First-principles data

[r²SCAN] orthorhombic La3Au2Zn2Si4 (Immm): ⟨q_Bader⟩(La) = 1.58 e, ⟨q_Bader⟩(Au) = -1.43 e, ⟨q_Bader⟩(Zn) = -0.01 e, ⟨q_Bader⟩(Si) = -0.47 e